Calculated properties

Zn2InAl3O8 (R-3m), +2.4% shear strain between [1-100] and [0001]; PBEsol (remark: doubtful); hole mass (harmonic mean over directions): 1.732 m_e
BiTaO2Se2 (No. 65); MACE-MPA-0 (machine-learned potential); volume: 20.1 Å³/atom